Computed values

Calculations on As3 I3 Sb4 [C2/m, #12] (+2% isotropic strain within the (001) plane) with r2SCAN+rVV10 yield a mean density of states in a window of roughly ±0.2 eV centred on EF of 0.405 states/eV per atom.